First-principles data

According to PBEsol+DMFT, Al3Rh2Re [P4/mmm, tetragonal] has a computed band gap of 0.00 eV.